Simulation summary

[r2SCAN] La3Hg2Sn4 [C2/m, no. 12]: average Hg-site bond length (3 nearest neighbors) = 2.867 Å